Compound	Symmetry	Functional	Remark	Result
FeTi2NbO8	Amm2, No. 38	r²SCAN+U	without LO-TO splitting	highest Γ-point phonon frequency 827 cm⁻¹
Zn2Sn2Sb3As	C2, No. 5	r²SCAN	-	e-ph coupling parameter for 0.05 doped holes per atom using the r²SCAN functional 0.21; r2SCAN logarithmically averaged phonon energy ħω_log at a doping of 0.05 holes per atom 11.0 meV; r2SCAN superconducting transition temperature from anisotropic theory with 0.05 holes per atom 0.0 K; superconducting Tc at 0.05 holes/atom (r2SCAN) 0.0 K